First-principles data

W(CO)₆ on bare alpha-Al₂O₃(0001), non-dissociative adsorption, θ = 0.73 nm⁻² by r2SCAN+rVV10 (remark: not checked against measurements) => adsorption energy E_ads (negative = exothermic) -1.32 eV
diamond cubic Si in Fd-3m, Ge on Si's site next to interstitial Co, charge +1, spin 1, about C2v symmetry, nucleus: Si with 3 Si at 2.35 to 2.39 Å, 1 Ge at 2.43 Å and 1 Co at 2.44 Å, 2.44 Å from the atom with the most spin, mean of 2 alike by HSE06 (remark: the isotropic part lacks core polarization) => Si-29 contact hyperfine constant -6.21 MHz, axial component b of the ²⁹Si hyperfine tensor (A∥ = a + 2b) 0.97 MHz
InGaZnO₄ (amorphous, low density, 5.24 g/cm³), O atom (bonded to 1 Ga and 2 Zn; 2.85 Å from the defect) at interstitial H (charge -1; as a hydroxyl; nearest metals Zn at 2.4 Å, Zn at 2.4 Å, Ga at 2.7 Å, In at 3.0 Å and Zn at 3.4 Å) by r²SCAN (remark: such values missed their lab check; a learned potential made the glass; metals trap two of the electrons, and in HSE06 such forms are almost never as stable as charge +1; includes a lasting rearrangement of the glass) => ¹⁷O quadrupole coupling constant (C_Q) 5.34 MHz, asymmetry parameter η of the electric field gradient tensor 0.48
gaseous Mo(OH)3⁺, triplet, cation of: trihydroxomolybdenum by ωB97X-D3(BJ) (remark: a ground state's spin is unsure) => Hirshfeld partial charge on molybdenum 1.09 e, min. Hirshfeld charge, single OH ligand -0.06 e, highest Hirshfeld charge on an OH ligand -0.02 e, Hirshfeld spin population on the Mo atom 1.81, minimum Hirshfeld spin population ρs of an individual OH ligand 0.03, highest sum of Hirshfeld atomic spin populations over one hydroxo ligand 0.13
O vacancy with added S near the amorphous Al₂O₃/amorphous InGaZnO₄ interface, distance from interface 1 into the amorphous InGaZnO₄: 1.5 Å by HSE06 (remark: one site in one model; a metastable level; this method missed its lab check) => thermodynamic charge-state transition energy (+1/0) measured from the valence band top of amorphous InGaZnO₄ 1.15 eV
substitutional Ru at the Ni site 2.1 Å below the Al/Ni-terminated NiAl(110) surface by rev-vdW-DF2 => Ru height above the topmost atoms of the clean surface -2.14 Å, displacement Δr of Ru from its nominal lattice site 0.01 Å, distance from the ruthenium atom to its nearest aluminum neighbor 2.51 Å, distance from the ruthenium atom to its nearest nickel neighbor 2.84 Å, QTAIM charge of Ru -2.54 e, largest host-lattice atomic displacement u_max 0.05 Å
clean MgO(100) surface, etch step CH2F2(g) → CH2F (on 1 Mg and 1 O) + F (on 1 Mg) (CH2F2 breaking its C-F bond), simulation box with 1.41 nm² in-plane area by HSE06-D3(BJ)//r2SCAN+rVV10 (remark: not checked against measurements) => energy of adsorption before reaction (negative = favourable) -0.37 eV, product energy relative to the separated reactants -0.59 eV
pair of neutral In atoms in vacuum, zero of energy at infinitely separated atoms, lowest electronic state obtained by scalar-relativistic CCSD(T) (remark: not checked against measurements) => interaction energy at a separation of 2.6 Å -0.926 eV
gas-phase reaction AgCl(N2) → AgCl + N2 by r2SCAN-D4//PBE0-D3(BJ) (remark: not checked against measurements) => ΔH_diss(298 K) of the bond 67.4 kJ mol⁻¹
interstitial H in the near-interface region of the Al₂O₃/GaN(0001) system, interface 1: amorphous Al₂O₃ on the (0001) Ga-terminated face of GaN, site 0.6 Å into the Al₂O₃, bonded to 1 O at q = +1, to 1 Al at q = -1 by HISS (remark: one site in one model; one charge is only metastable; its depth differs with its charge; the same calculation in HSE06 missed its lab check) => +1/0 CTL relative to the GaN VBM 5.44 eV
amorphous In-Ga-Zn-O (In:Ga:Zn = 5:1:6), O atom (neighbours Zn at 1.91 Å (which has 4 O), In at 2.15 Å (5 O), In at 2.35 Å (6 O), In at 2.43 Å (6 O); 2.79 Å from the defect) at an O vacancy (charge +2; the missing O was bonded to 2 In and 2 Zn; nearest metals Zn at 1.9 Å, In at 2.2 Å, In at 2.3 Å, Zn at 2.6 Å and Ga at 3.2 Å), convolved with a 1 eV broadening function, energies calibrated on the observed peak of ZnO by LAK with a full core hole on r2SCAN geometries (remark: such values missed their lab check; a learned potential made the glass) => E_onset (O K-edge, σ = 0.25 Mb) 531.05 eV, O K-edge XAS centroid (528–548 eV) 538.15 eV, O K-edge XAS peak position (1st of 3 peaks) 533.3 eV, O K-edge absorption peak energy (2nd of 3 peaks) 537.0 eV, hν at O K-edge XAS peak 3 of 3 542.9 eV
vitreous HfO₂, reaction Hf-O + H2O → Hf-OH + H-O of one molecule with one Hf-O bond, attack on Hf bonded to 7 O, cleaving one typical 2.48 Å bond to O that links 3 Hf, at 96° and 138° to that bond by r2SCAN on r2SCAN+rVV10 geometries (remark: barely checked against measurements; a learned potential made the glass; other bonds change too; probably about 0.2 eV too low, to judge by coupled cluster on molecules; the search is unsure in glasses with a metal; includes a lasting rearrangement of the glass) => ΔE‡ (relative to the separated gas molecule and glass) 3.04 eV
clean m-ZrO₂(-111), C atom (bonded to 3 H and Si; one of 2 alike) of intact adsorbed SiMe2(NMe2)2, coverage = 0.75/nm2 by r2SCAN ΔSCF on r2SCAN+rVV10 geometries (remark: its lab check passed, but had no case like this) => EB(C 1s) (adsorbate-free surface E_vac = 0, calibrated to one experimental line) 289.59 eV
clean Cu(111), tetrakis(ethylmethylamido)hafnium adsorbed on a full inhibitor layer of 3-hexyne (bound by hexyne → C6H9* + ½ H2; 2.7 per nm²), less one molecule per cell,, 1.48 nm² of surface per supercell by optB88-vdW//r2SCAN+rVV10 (remark: not checked against measurements) => adsorption energy of the intact molecule, negative when bound -1.31 eV
O interstitial in 2:1:1 (In:Ga:Zn) amorphous In-Ga-Zn oxide, charge -1, with O bonded to Zn at 2.05 Å, In at 2.18 Å, In at 2.20 Å, In at 2.25 Å by r²SCAN (remark: a learned potential made the glass) => Bader charge of that O -1.14 e
Si–O bond cleavage in Si(OSiH₃)(OH)₂-OSiH₃ (a cluster model of SiO₂) by NH₃ in aqueous solution, explicit solvation by 3 further H2O, 1 mol dm⁻³ etchant, by an associative mechanism by r2SCAN-D4/SMD//B3LYP-D4 (remark: this method missed its lab check) => ΔG of the reactant complex vs. separated reactants (25 °C) 3.4 kJ mol⁻¹, G_rel of the 1st TS (forming Si–N bond, 25 °C, zero at separated reactants) 53.5 kJ mol⁻¹, relative Gibbs energy of intermediate 1 (adduct, 25 °C, separated reactants = 0) 40.4 kJ mol⁻¹, Gibbs energy at 25 °C of the second transition state, where the silicon–oxygen bond forms, referenced to infinitely separated reactants 83.3 kJ mol⁻¹, Gibbs free energy change from the separated reactants to the second intermediate, an adduct, at 25 °C 79.0 kJ mol⁻¹, ΔG‡ of TS3 (step with 3 H transfers) with respect to the separated reactants at 25 °C 107.9 kJ mol⁻¹
single Ta adatom on a free-standing pristine hexagonal SiO₂ bilayer by rev-vdW-DF2 on r2SCAN+rVV10 geometries (remark: the same calculation in r2SCAN+rVV10 missed its lab check) => binding energy at the global-minimum site with respect to the free atom, positive if bound 2.11 eV
ordered Hf₀.₅Zr₀.₅O₂ in Pc, hydrogen interstitial neighboring the oxygen vacancy, polar orthorhombic phase, Hf and Zr in alternate (001) planes, charge -2, spin 1/2, on the O site with 1 Hf and 2 Zr at a mean 2.11 Å, about C1 symmetry, nucleus: Hf with 7 O at 2.05 to 2.24 Å, 3.55 Å from the atom with the most spin by DD-PBE0 on HSE06 geometries => atomic spin population (Voronoi partitioning) 0.003 electrons
the reaction CHNH2* → CNH2* + H* on Mo/N-terminated β-Mo2N(001) by harmonic transition-state theory on optB88-vdW//rev-vdW-DF2 (remark: the same calculation in rev-vdW-DF2 missed its lab check on barriers) => log10 of the forward rate constant in s⁻¹ at 200 °C 10.9, log10 of the forward rate constant in s⁻¹ at 300 °C 11.3, log10 of the forward rate constant in s⁻¹ at 400 °C 11.6, common logarithm of the rate constant of the back reaction in s⁻¹ per site, at 300 °C and unit coverages 6.0
cubic diamond (C), aluminum on a lattice site, q = +1, S = 1, approx. C3v by DD-PBE0 on HSE06 geometries (remark: such values missed their lab check; probably depends on the cell's size; not corrected for spin contamination) => spin-spin contribution to the zero-field splitting D 1096 MHz, magnitude of the transverse zero-field splitting from dipolar spin-spin coupling alone 0.00 MHz
free-standing wz-GaN(0001) (bulk space group P6_3mc, thickness of 6 cation layers), 2×2 cell (35 Å²), adsorbed ion pairs at 3 per cell, F⁻ on the positive face, H⁺ on the negative face by r2SCAN+rVV10 (remark: not checked against measurements) => interlayer spacing between cation layers 1 and 2 (numbered from the positively polarized surface) 2.591 Å, interlayer spacing between cation layers 2 and 3 (numbered from the positively polarized surface) 2.593 Å, interlayer spacing between cation layers 3 and 4 (numbered from the positively polarized surface) 2.592 Å, interlayer spacing between cation layers 4 and 5 (numbered from the positively polarized surface) 2.593 Å, interlayer spacing between cation layers 5 and 6 (numbered from the positively polarized surface) 2.600 Å
disordered RuO2 layer on Ru(0001), with 3.8 OH per nm² (a model of ruthenium's native oxide), reaction HfCl4 → HfCl3* + Cl* at a full inhibitor layer of acetic acid (bound by AcOH + OH* → C2H3O2* + H2O; 3.8 per nm²), less one molecule per cell,, 1.57 nm² cell, gas at 10 Pa by transition-state theory on r2SCAN+rVV10 (remark: not checked against measurements; one patch of a glass that a learned potential made; the reference layer relaxed to a lower form; with estimated vibrations) => log₁₀ of the Arrhenius prefactor for the surface reaction starting from the adsorbed state, in s⁻¹, at 250 °C 13.1, lg(k/s⁻¹) for the reaction starting from the adsorbed state, 250 °C 9.4
TiC in Fm-3m, manganese incorporated on the titanium sublattice, chemical potentials bounded by the elemental phases or spontaneous vacancy formation, competing compounds not considered by r²SCAN (remark: not checked against measurements) => E_sol(Mn), Ti-rich, μ_Mn = E_bulk(Mn) 1.28 eV, E_sol(Mn), C-rich, μ_Mn = E_bulk(Mn) 0.48 eV
non-crystalline Si₂N₂O with functional groups at areal densities of 1.7 nm⁻² (NH₂), 3.4 nm⁻² (OH) and 3.4 nm⁻² (NH), etch step (*NH)(*O)SiF2 + HF(g) + HF(g) → (*O)SiF3···*NH2 + HF(g) (HF adding across the Si-N back bond, with a second HF as the proton's relay; once the site has reacted with 1 HF), Si–F = 1.58/1.60 Å, Si–O = 1.62 Å and Si–N = 1.68 Å at the reacting Si before the step, 1.18 nm² supercell by r2SCAN+rVV10 (remark: its edge-sharing tetrahedra may be unusually reactive; one patch of a glass that a learned potential made; one site of one small amorphous model; the surface is metastable, as it has a lower form) => ΔE_ZPE (separated reactants → separated products) 0.16 eV